Computed values

We ran HSE06 on a neutral S-site vacancy in Pd2AgS3 in P-3m1, No. 164 (36-atom cell) and found that its calculated widest band gap in the vicinity of the Fermi level is 0.685 eV and its calculated highest occupied to lowest unoccupied eigenvalue gap is 0.685 eV.
When a neutral Ga antisite on the Y site (6-fold site) in Y4GaN3 in P63/mmc, No. 194 (48-atom cell) is calculated with PBEsol, the D(E) averaged from about 0.4 eV below to about 0.4 eV above E_F is 0.328 states/eV per atom.
When a (010) slab of RhPt2Ge4 in C2/m, No. 12 (8.4 Å film) is calculated with WC, the D(E) averaged from about 0.2 eV below to about 0.2 eV above E_F is 0.450 states/eV per atom.
When a (010) slab of CuInSTe in Cc, No. 9 (8.2 Å film) is calculated with HSE03, the calculated minimum direct energy gap is 1.620 eV.
We ran SG4 on RbBaBr3 in Pmmn, No. 59 and found that its calculated widest band gap in the vicinity of the Fermi level is 4.196 eV and its calculated highest occupied to lowest unoccupied eigenvalue gap is 4.196 eV.
We ran r2SCAN on Rb incorporated on the Ba sublattice in BaPt2In in P63/mmc, No. 194 (1 in 8) and found that its energy of substitution is 1.91 eV.
We ran mBEEF on Mo2CrWMn2Al2 in P-4m2 (remark: doubtful) and found that its net spin moment is 0.84 μ_B/atom.
We ran r2SCAN on Si incorporated on the Sb sublattice in FrNa2SbS4 in I-42m, No. 121 (1 in 4) and found that its net spin magnetization integrated over the cell is 1 μ_B and its maximum atom-resolved spin moment is 0.154 μ_B.